DFT results

compound & symmetry & system & functional & remark & result \\
\hline
AgCo2O4 & C2/m & - & r²SCAN+U & - & density 6.44 g/cm³; energy above competing phases 191 meV/atom \\
cubic Ba₂PtHfO₆ & Fm-3m & - & DFT (r2SCAN) & - & theoretical band gap 2.11 eV \\
hexagonal SrAs₂O₆ & P6₃/mcm & - & r²SCAN+rVV10 & - & magnetic moment 0.00 μB/atom \\
Bi2Ga4O8(O2) & P21212 & - & r²SCAN+rVV10 & - & magnetic moment 0.00 μB/atom \\
tetragonal In₅AsP₄ & I-4 & - & r²SCAN+rVV10 & - & theoretical band gap 0.87 eV \\
rhombohedral Sb₂As₂Se₃ & R-3m & - & r²SCAN with spin-orbit coupling & - & inversion energy by r2SCAN (negative if inverted) -1.05 eV \\
Li4Ni3Pd3Nb2O16 & P1 & - & r²SCAN+U & - & bulk modulus 111 GPa \\
orthorhombic Sr₃SnOSe₄ & Cmc2₁ & spin-restricted & DFT (r2SCAN) & - & formation energy -1.92 eV/atom \\
monoclinic NaAlHfSe₄ & C2/m & - & DFT (r2SCAN) & - & density 4.96 g/cm³; energy above competing phases 61 meV/atom; cohesive energy 4.33 eV/atom \\
monoclinic CuZrO₃ & P2₁/m & - & DFT (r2SCAN) & - & magnetic moment 0.00 μB/atom \\
tetragonal Sr₃IrO₅ & P4/mbm & - & DFT (r2SCAN) & without spin-orbit coupling & theoretical band gap 0.08 eV \\
cubic Hf₃Ti₄Fe₁₆Cu & P-43m & - & DFT (r2SCAN) & - & formation energy -0.17 eV/atom \\
monoclinic La₆O₈(O₂) & P2₁/c & - & DFT (r2SCAN) & - & theoretical least direct gap 4.09 eV \\
orthorhombic MgCd₂FeSn₂O₈ & Pmc2₁ & - & r²SCAN+U & - & bulk modulus 149 GPa \\
cubic Ta₄H₃ & I-43d & - & DFT (r2SCAN) & - & density 15.21 g/cm³; energy above competing phases 18 meV/atom; cohesive energy 5.75 eV/atom; states at Fermi level 0.27 per eV per atom \\
cubic Mn₂CuGa & Fm-3m & - & DFT (r2SCAN) & - & gain of a non-collinear order over the lowest collinear one 71.2 meV per magnetic atom; gain of a non-collinear order with the crystal held 65.8 meV per magnetic atom; gain of a non-coplanar order over the lowest flat or collinear one 0.0 meV per magnetic atom; gain of the lowest order found, collinear or not, over the try's own 71.2 meV per magnetic atom; angle between the nearest spins that lie on no one line 99 °; net moment per magnetic atom with spins free to turn 2.41 μB \\
(110) cubic Ir₂FeGa surface & Fm-3m & - & DFT (r2SCAN) & - & work function 5.02 eV \\
ScNbSe4 & P4122 & - & r²SCAN+rVV10 & - & formation energy -1.27 eV/atom \\
orthorhombic Zr₂RuO₆ & Pca2₁ & - & DFT (r2SCAN) & - & volume 11.4 Å³/atom \\
rhombohedral Zr₂S₅ & R-3m & - & r²SCAN+rVV10 & - & formation energy -1.48 eV/atom \\
hexagonal GaHfN₂ & P6₃/mmc & - & DFT (r2SCAN) & - & theoretical band gap 1.34 eV \\
tetragonal LaCuSiTe₄ & P4/nbm & - & HSE06+D3 & - & theoretical least direct gap 1.08 eV; density 6.20 g/cm³ \\
tetragonal Y₂Rh₃AuCd₂ & P-4m2 & - & r²SCAN+rVV10 & - & shear modulus 37 GPa; Young's modulus 100 GPa \\
orthorhombic La₇B & Cmcm & - & DFT (r2SCAN) & - & density 6.07 g/cm³; cohesive energy 4.27 eV/atom; states at Fermi level 0.93 per eV per atom \\